DFT results

bilayer of PtSSe (S-Pt-Se from the bottom) on GaS midway between AbbA BaC and AbbA CbA stacking, atomic planes listed from the bottom, A/B/C for anions, layers strained to share one in-plane unit cell
functional: rev-vdW-DF2
remark: not checked against measurements; sensitive to the choice of valence shells
ΔE$_{stack}$ w.r.t. AbbA BaC: 11.70 meV per unit cell
vertical separation between the closest atomic planes of neighboring layers: 3.092 Å

a bilayer of SnSSe (Se-Sn-S from the bottom) on GaSe in AbbA AcB stacking, sites lettered from the bottom, anions in capitals, strained to a common lattice
functional: optB86b-vdW
remark: not checked against measurements; sensitive to the choice of valence shells
ΔE$_{stack}$ w.r.t. AbbA BaC: 73.91 meV per unit cell
vertical separation between the closest atomic planes of neighboring layers: 3.811 Å